Within transition-state theory on rev-vdW-DF2//r2SCAN+rVV10, the reaction C6H4N3* + H* → benzotriazole at a full inhibitor layer of benzotriazole (bound by benzotriazole + NH2* → C6H4N3* + NH3; 3.4 per nm²) on amorphous Si₃N₄ with 4.3×10¹⁴ cm⁻² NH₂ and 4.3×10¹⁴ cm⁻² NH (1.16 nm² cell) (remark: r2SCAN+rVV10 missed its lab check on layers' densities and losses; its edge-sharing tetrahedra may be unusually reactive; one patch of a glass that a learned potential made; the products lie above the transition state; the saddle may be that of another motion; the slab has a lower form) is found to have an Arrhenius E_a of the forward reaction at 250 °C of 3.00 eV, a log10 of the forward rate constant in s⁻¹ at 250 °C of -15.3 and a log10(k_rev/s⁻¹) at 250 °C of 12.7.